When zirconium-doped R3m InGaZnO<sub>4</sub> with a dopant concentration of 3.1×10²¹ cm⁻³ (25% of the zinc sites) (crystalline, separate Ga and Zn layers, periodic dopants (q = 0), undoped r2SCAN cell, w/o SOC) is calculated with TASK on r2SCAN geometries (remark: the same calculation in HSE06 missed its lab check), the rise of the absorption edge (undoped host with as many electrons in rigid bands) is 2.625 eV, the optical effective mass (undoped host with as many electrons in rigid bands) is 0.783 m_e and the unscreened plasma energy (undoped host with as many electrons in rigid bands) is 3.29 eV. When GaN (P63mc) at a doping level of 2.7×10²¹ cm⁻³ (6.25% substitution of Ga by Be) (periodically doped with neutral impurities, r2SCAN cell parameters from before doping, excluding SOC) is calculated with TASK on r2SCAN geometries (remark: the same calculation in HSE06 missed its lab check), the rise of the absorption edge (undoped host with as many holes in rigid bands) is 0.491 eV, the optical effective mass (undoped host with as many holes in rigid bands) is 1.38 m_e and the unscreened plasma energy (undoped host with as many holes in rigid bands) is 1.65 eV. When β-phase Ga<sub>2</sub>O<sub>3</sub> (C2/m) at a doping level of 1.6×10²¹ cm⁻³ (Cl substituting for 2.78% of the O atoms) (ordered array of neutral impurities, 3 nearest-neighbor Ga of which 1 tetrahedral, pure host's r2SCAN lattice, local symmetry C<sub>s</sub>, spin-orbit coupling neglected) is calculated with LAK on r2SCAN geometries (remark: the same calculation in HSE06 missed its lab check), the rise of the absorption edge (undoped host with as many electrons in rigid bands) is 1.350 eV, the optical effective mass (undoped host with as many electrons in rigid bands) is 0.483 m_e and the unscreened plasma energy (undoped host with as many electrons in rigid bands) is 2.13 eV. When As-site-doped GaAs (F-43m) with 8.1×10²⁰ Se atoms per cm³ (3.7% of that sublattice) (periodically doped with neutral impurities, r2SCAN cell parameters from before doping, excluding SOC) is calculated with LAK on r2SCAN geometries (remark: the same calculation in HSE06 missed its lab check), the rise of the absorption edge (undoped host with as many electrons in rigid bands) is 0.661 eV, the optical effective mass (undoped host with as many electrons in rigid bands) is 0.217 m_e and the unscreened plasma energy (undoped host with as many electrons in rigid bands) is 2.27 eV. When Be-substituted GaN (P63mc, Ga-site dopant fraction 2.08%, dopant density 9.2×10²⁰ cm⁻³) (periodically doped with neutral impurities, r2SCAN cell parameters from before doping, excluding SOC) is calculated with LAK on r2SCAN geometries (remark: the same calculation in HSE06 missed its lab check), the rise of the absorption edge (undoped host with as many holes in rigid bands) is 0.227 eV, the optical effective mass (undoped host with as many holes in rigid bands) is 1.47 m_e and the unscreened plasma energy (undoped host with as many holes in rigid bands) is 0.927 eV. We ran HSE06 on r2SCAN geometries on hydrogen-doped R3m InGaZnO<sub>4</sub> with a dopant concentration of 1.4×10²¹ cm⁻³ (2.78% of the oxygen sites) (crystal with Ga and Zn in separate layers, periodic array of neutral dopants, site beside 1 Ga and 3 Zn, at the undoped r2SCAN lattice, site symmetry m, no spin-orbit coupling) (remark: this method missed its lab check) and found that its rise of the absorption edge (undoped host with as many electrons in rigid bands) is 1.341 eV, its optical effective mass (undoped host with as many electrons in rigid bands) is 0.455 m_e and its unscreened plasma energy (undoped host with as many electrons in rigid bands) is 2.03 eV. When In-site-doped InP (F-43m) with 7.3×10²⁰ Mg atoms per cm³ (3.7% of that sublattice) (periodically repeated neutral impurity, at the pure host's r2SCAN+rVV10 lattice constants, SOC not included) is calculated with r²SCAN (remark: the same calculation in HSE06 missed its lab check), the rise of the absorption edge is 0.395 eV, the optical effective mass of the holes is 0.541 m_e and the unscreened plasma energy is 1.36 eV. We ran r²SCAN on As-site-doped GaAs (F-43m) with 3.4×10²⁰ Te atoms per cm³ (1.56% of that sublattice) (periodically doped with neutral impurities, r2SCAN cell parameters from before doping, excluding SOC) (remark: the same calculation in HSE06 missed its lab check) and found that its rise of the absorption edge (undoped host with as many electrons in rigid bands) is 0.667 eV, its optical effective mass (undoped host with as many electrons in rigid bands) is 0.176 m_e and its unscreened plasma energy (undoped host with as many electrons in rigid bands) is 1.64 eV. We ran r²SCAN on InAs (F-43m) with Te on 3.12% of the As sites (5.6×10²⁰ cm⁻³) (periodic array of neutral dopants, at the undoped r2SCAN+rVV10 lattice, no spin-orbit coupling) (remark: the same calculation in HSE06 missed its lab check) and found that its rise of the absorption edge (undoped host with as many electrons in rigid bands) is 1.426 eV, its optical effective mass (undoped host with as many electrons in rigid bands) is 0.237 m_e and its unscreened plasma energy (undoped host with as many electrons in rigid bands) is 1.80 eV. When ZnO (P63mc) with Sc on 6.25% of the Zn sites (2.6×10²¹ cm⁻³) (periodic array of neutral dopants, at the undoped r2SCAN lattice, no spin-orbit coupling) is calculated with TASK on r2SCAN geometries (remark: the same calculation in HSE06 missed its lab check), the rise of the absorption edge (undoped host with as many electrons in rigid bands) is 1.948 eV, the optical effective mass (undoped host with as many electrons in rigid bands) is 0.559 m_e and the unscreened plasma energy (undoped host with as many electrons in rigid bands) is 2.55 eV. We ran LAK on r2SCAN geometries on GaN (P63mc) at a doping level of 1.2×10²¹ cm⁻³ (2.78% substitution of N by Se) (periodically doped with neutral impurities, r2SCAN cell parameters from before doping, excluding SOC) (remark: the same calculation in HSE06 missed its lab check) and found that its rise of the absorption edge (undoped host with as many electrons in rigid bands) is 1.488 eV, its optical effective mass (undoped host with as many electrons in rigid bands) is 0.460 m_e and its unscreened plasma energy (undoped host with as many electrons in rigid bands) is 1.91 eV. When Ga-site-doped GaAs (F-43m) with 8.1×10²⁰ Cd atoms per cm³ (3.7% of that sublattice) (periodically doped with neutral impurities, r2SCAN cell parameters from before doping, excluding SOC) is calculated with LAK on r2SCAN geometries (remark: the same calculation in HSE06 missed its lab check), the rise of the absorption edge is 0.325 eV, the optical effective mass of the holes is 0.449 m_e and the unscreened plasma energy is 1.58 eV.